First-principles data

r2SCAN meta-GGA predicts that La2Zn3Ga5 (P-4m2) has an energy width ΔE of the hyperbolic window of 0.00 eV and a mean imaginary dielectric constant ε₂ due to interband transitions at wavelengths of 800 to 2500 nm of 47. r2SCAN meta-GGA predicts that CaAg2Au (Cmcm) has an energy width ΔE of the hyperbolic window of 0.00 eV and a mean imaginary dielectric constant ε₂ due to interband transitions at wavelengths of 800 to 2500 nm of 40. r2SCAN meta-GGA gives MgPt2Zn2Ga2 (R-3m) an energy width ΔE of the hyperbolic window of 0.00 eV and a mean imaginary dielectric constant ε₂ due to interband transitions at wavelengths of 800 to 2500 nm of 36. r2SCAN meta-GGA predicts that Y2CoPtAl4 (Amm2) has an energy width ΔE of the hyperbolic window of 0.00 eV and a mean imaginary dielectric constant ε₂ due to interband transitions at wavelengths of 800 to 2500 nm of 26. r2SCAN meta-GGA predicts that Ca2Ni3Sn2 (Pmma) has an energy width ΔE of the hyperbolic window of 0.00 eV and a mean imaginary dielectric constant ε₂ due to interband transitions at wavelengths of 800 to 2500 nm of 31. r2SCAN meta-GGA predicts that SrCu5Ga2 (Immm) has an energy width ΔE of the hyperbolic window of 0.00 eV and a mean imaginary dielectric constant ε₂ due to interband transitions at wavelengths of 800 to 2500 nm of 43. r2SCAN meta-GGA gives Ti2Pd9Pt (P4/mmm) an energy width ΔE of the hyperbolic window of 0.00 eV and a mean imaginary dielectric constant ε₂ due to interband transitions at wavelengths of 800 to 2500 nm of 49. r2SCAN meta-GGA predicts that CaRh4Ga6 (P-6m2) has an energy width ΔE of the hyperbolic window of 0.00 eV and a mean imaginary dielectric constant ε₂ due to interband transitions at wavelengths of 800 to 2500 nm of 53. r2SCAN meta-GGA predicts that Sc2MgAg (P4/mmm) has an energy width ΔE of the hyperbolic window of 0.00 eV and a mean imaginary dielectric constant ε₂ due to interband transitions at wavelengths of 800 to 2500 nm of 36. r2SCAN meta-GGA predicts that Sc2Pt4GaAl (P4/mmm) has an energy width ΔE of the hyperbolic window of 0.00 eV and a mean imaginary dielectric constant ε₂ due to interband transitions at wavelengths of 800 to 2500 nm of 39. r2SCAN meta-GGA predicts that Y2Ni2Zn3 (C2/m) has an energy width ΔE of the hyperbolic window of 0.00 eV and a mean imaginary dielectric constant ε₂ due to interband transitions at wavelengths of 800 to 2500 nm of 41. r2SCAN meta-GGA gives Y4NiPd3 (Pmm2) an energy width ΔE of the hyperbolic window of 0.00 eV and a mean imaginary dielectric constant ε₂ due to interband transitions at wavelengths of 800 to 2500 nm of 26. r2SCAN meta-GGA predicts that Mg5Ag5Zn2 (R-3m) has an energy width ΔE of the hyperbolic window of 0.00 eV and a mean imaginary dielectric constant ε₂ due to interband transitions at wavelengths of 800 to 2500 nm of 42. r2SCAN meta-GGA gives LaNiAl4 (Cmcm) an energy width ΔE of the hyperbolic window of 0.00 eV and a mean imaginary dielectric constant ε₂ due to interband transitions at wavelengths of 800 to 2500 nm of 39. r2SCAN meta-GGA gives In2Ga6Al (Cmmm) an energy width ΔE of the hyperbolic window of 0.00 eV and a mean imaginary dielectric constant ε₂ due to interband transitions at wavelengths of 800 to 2500 nm of 88. r2SCAN meta-GGA predicts that YMg15 (P-6m2) has an energy width ΔE of the hyperbolic window of 0.00 eV and a mean imaginary dielectric constant ε₂ due to interband transitions at wavelengths of 800 to 2500 nm of 82. r2SCAN meta-GGA predicts that BaPt2Ga (Pmmn) has an energy width ΔE of the hyperbolic window of 0.24 eV and a mean imaginary dielectric constant ε₂ due to interband transitions at wavelengths of 800 to 2500 nm of 20. r2SCAN meta-GGA gives Ca2NiPt4Ge3 (P-4m2) an energy width ΔE of the hyperbolic window of 0.00 eV and a mean imaginary dielectric constant ε₂ due to interband transitions at wavelengths of 800 to 2500 nm of 33. r2SCAN meta-GGA predicts that MgZrPd2Zn2 (P-3m1) has an energy width ΔE of the hyperbolic window of 0.00 eV and a mean imaginary dielectric constant ε₂ due to interband transitions at wavelengths of 800 to 2500 nm of 34. r2SCAN meta-GGA gives C14 ZrV2 an energy width ΔE of the hyperbolic window of 0.00 eV and a mean imaginary dielectric constant ε₂ due to interband transitions at wavelengths of 800 to 2500 nm of 49. r2SCAN meta-GGA gives Sc6Pt5Al (P2/m) an energy width ΔE of the hyperbolic window of 0.00 eV and a mean imaginary dielectric constant ε₂ due to interband transitions at wavelengths of 800 to 2500 nm of 30. r2SCAN meta-GGA predicts that BiTiS2 (R-3m) has an energy width ΔE of the hyperbolic window of 0.00 eV and a mean imaginary dielectric constant ε₂ due to interband transitions at wavelengths of 800 to 2500 nm of 20. r2SCAN meta-GGA predicts that NbPd6Ag (P4/mmm) has an energy width ΔE of the hyperbolic window of 0.00 eV and a mean imaginary dielectric constant ε₂ due to interband transitions at wavelengths of 800 to 2500 nm of 27. r2SCAN meta-GGA gives Ta4Nb4W (I4/mmm) an energy width ΔE of the hyperbolic window of 0.00 eV and a mean imaginary dielectric constant ε₂ due to interband transitions at wavelengths of 800 to 2500 nm of 31. r2SCAN meta-GGA predicts that Mg3Rh4Sn (P4/mmm) has an energy width ΔE of the hyperbolic window of 0.00 eV and a mean imaginary dielectric constant ε₂ due to interband transitions at wavelengths of 800 to 2500 nm of 19. r2SCAN+rVV10 gives Sr2Pd4SnBi3 (P-4m2) an energy width ΔE of the hyperbolic window of 0.00 eV and a mean imaginary dielectric constant ε₂ due to interband transitions at wavelengths of 800 to 2500 nm of 32. r2SCAN meta-GGA gives RhPdSn4 (P4/mmm) an energy width ΔE of the hyperbolic window of 0.00 eV and a mean imaginary dielectric constant ε₂ due to interband transitions at wavelengths of 800 to 2500 nm of 17. r2SCAN meta-GGA gives LaRhCuGa2 (P4/nmm) an energy width ΔE of the hyperbolic window of 0.00 eV and a mean imaginary dielectric constant ε₂ due to interband transitions at wavelengths of 800 to 2500 nm of 40. r2SCAN meta-GGA gives Ba2PdAu3Sn4 (P-4m2) an energy width ΔE of the hyperbolic window of 0.00 eV and a mean imaginary dielectric constant ε₂ due to interband transitions at wavelengths of 800 to 2500 nm of 28. r2SCAN meta-GGA predicts that La6AgIn (I4/mmm) has an energy width ΔE of the hyperbolic window of 0.00 eV and a mean imaginary dielectric constant ε₂ due to interband transitions at wavelengths of 800 to 2500 nm of 56. r2SCAN meta-GGA predicts that HfTiAl2 (P4/mmm) has an energy width ΔE of the hyperbolic window of 0.00 eV and a mean imaginary dielectric constant ε₂ due to interband transitions at wavelengths of 800 to 2500 nm of 27. r2SCAN meta-GGA gives PtAu3 (I4/mmm) an energy width ΔE of the hyperbolic window of 0.00 eV and a mean imaginary dielectric constant ε₂ due to interband transitions at wavelengths of 800 to 2500 nm of 22.